formula; symmetry; system; method; result
Sr2Ga2SiO7; P21; at 600 K; r2SCAN meta-GGA; "phonon thermal conductivity 1.5 W/m·K; k_L (no isotope scattering) 1.5 W/m·K; polycrystalline lattice thermal conductivity (100 nm grain size) 1.3 W/m·K; thermal diffusivity α (lattice only) 0.56 mm²/s; C_V per unit volume 2.67 MJ/(m³ K); heat-capacity-weighted mean anharmonic linewidth relative to frequency (%) 5.6"
YAlTiO5; No. 55; at 600 K; r2SCAN meta-GGA; "frequency at which the normalised accumulated lattice thermal conductivity for 100 nm crystallites reaches 50% 95 cm^-1; frequency at which the normalised accumulated lattice thermal conductivity for 100 nm crystallites reaches 90% 428 cm^-1"